Simulation summary

Formula & Space group & System & Theory & Remark & A$_{iso}$(¹³C) [MHz] & b(¹³C) (where A∥ = a + 2b) [MHz] \\
\hline
C & Fd$\bar{3}$m & complex formed by a substitutional N dopant and a substitutional N dopant, charge +1, spin 1/2, about D3d symmetry, nucleus: C with 4 C at 1.53 to 1.54 Å, 2.37 Å from the atom with the most spin, mean of 6 alike & r2SCAN on HSE06 geometries & in a test radical the isotropic part was over 25% off the all-electron value & 13.9 & 2.31 \\
3C-SiC & F$\bar{4}$3m & complex formed by a N dopant on a C site and a C-on-Si antisite defect, 3C polytype, charge 0, spin 1/2, about C3v symmetry, nucleus: C with 4 Si at 1.88 to 1.89 Å, 4.39 Å from the atom with the most spin, mean of 3 alike & r2SCAN on HSE06 geometries & in a test radical the isotropic part was over 25% off the all-electron value & 27.0 & 0.87 \\